Computed values

| compound | system | theory | remark | core-level Hf 4f7/2 binding-energy shift (relative to Hf bonded to 4 O in gaseous Hf(OiPr)4) [eV] |
|---|---|---|---|---|
| surface-hydroxylated m-HfO₂(1̄11) (2.3 OH_t and 2.3 OH_br per nm²) | Hf atom (bonded to 4 O, and to 2 O of the surface) of intact adsorbed Hf(OiPr)4, coverage 0.57 per nm² | HSE06 ΔSCF on r²SCAN+rVV10 geometries | not checked against measurements; less sure for a transition metal in a compound | -0.13 |